{"compound": "trigonal Pd9Au2Bi4", "space_group": "P-3m1", "system": "recoil-free γ-ray resonance absorption by gold-197", "method": "r2SCAN", "Mössbauer quadrupole splitting of gold [mm/s]": -0.83, "main component Vzz of the EFG tensor at Au [×10²¹ V/m²]": -7.81, "(Vxx − Vyy)/Vzz at the Au site": 0.00}
{"compound": "hexagonal CrIr3", "space_group": "P63/mmc", "system": "recoil-free γ-ray resonance absorption by iridium-193", "method": "r2SCAN", "Mössbauer quadrupole splitting of iridium [mm/s]": 0.84, "main component Vzz of the EFG tensor at Ir [×10²¹ V/m²]": 4.77, "(Vxx − Vyy)/Vzz at the Ir site": 0.93}